Computed values

HSEsol run on CdZn4S5 in Imm2, (100) surface, 3.8 Å film finished: conduction band minimum below the vacuum level = 3.1 eV
HSEsol+SOC run on (100) CsTiSeS₂ surface in P1̄, d_slab = 21.5 Å finished: conduction band minimum below the vacuum level = 3.8 eV
MS2 run on (112̄0) ScInSe₂ surface in R3̄m, d_slab = 7.7 Å finished: conduction band minimum below the vacuum level = 3.6 eV
r2SCAN meta-GGA run on (112̄0) TlCdAsBr₆ surface in P312, d_slab = 3.5 Å finished: conduction band minimum below the vacuum level = 4.3 eV